Computed values

compound	case	functional	(−1/−2) charge transition level above the VBM [eV]	(−1/−2) charge transition level below the CBM [eV]
β-Si3N4	O_N–V_N center, at N sites with 3 Si neighbors (average 1.73 Å) and 3 Si neighbors (average 1.74 Å), spin moment 1 μB in the -1 charge state and 0 μB in the -2 charge state	HSE06	4.20	1.57